| Crystal | Symmetry | System | Method | Remark | ΔHf [eV per atom] |
|---|---|---|---|---|---|
| Cu1 O1 Rb1 | I4/mmm, #139 | initial space group I-4m2 | GGA-PBE | doubtful: it includes the strain energy of another functional's geometry | -0.96 |
| Ba1 Mg4 Si3 | P4/mmm, #123 | - | GGA-PBE | - | -0.29 |
| Be1 Ge1 S3 | R3m, #160 | - | PET-OMat-S (machine-learned potential) | doubtful: it includes the strain energy of another functional's geometry | -0.45 |
| Ge3 Nb1 Ta2 | P-3m1, #164 | - | r²SCAN | - | 0.00 |